Calculated properties

| Compound | Symmetry | Case | Method | Remark | Result |
|---|---|---|---|---|---|
| Cr3FeO6 | R3 | - | DFT (PBE) | doubtful: the gap is so narrow that the bands may be inverted | electron effective mass m* 4.69 m₀ |
| β-Si<sub>3</sub>N<sub>4</sub> | - | +1% biaxial strain in the (10-10) plane | DFT (PBEsol) | - | hole effective mass (harmonic mean over directions) 0.992 m₀; strain-induced change in total energy 2.692 meV atom⁻¹; average in-plane stress (tensile positive) 4.534 GPa |